[r²SCAN+rVV10 on r²SCAN geometries] InP (space group F-43m), cleavage on the (110) plane, cut between atomic planes 2.09 Å apart, with In and P outermost on both sides (remark: not checked against measurements): relaxed work of separation (both faces together, in the 1×1 cell) = 1.686 J/m², rigid work of separation (both faces together, unrelaxed) = 2.51 J/m², peak traction (in rigid separation, estimated at r2SCAN's peak opening) = 15.1 GPa
[rev-vdW-DF2] atomic H adlayer on the Ni/Si-terminated NiSi(010) surface (b < a < c), slab cell with a surface area of 1.16 nm² (remark: not checked against measurements): mean formation energy per adsorbate (0.9 per nm², against H2(g)) = -0.45 eV, mean formation energy per adsorbate (3.5 per nm², against H2(g)) = -0.47 eV, mean formation energy per adsorbate (6.9 per nm², against H2(g)) = -0.46 eV, mean formation energy per adsorbate (10.4 per nm², against H2(g)) = -0.37 eV, mean formation energy per adsorbate (13.9 per nm², against H2(g)) = -0.28 eV, mean formation energy per adsorbate (17.3 per nm², against H2(g)) = -0.17 eV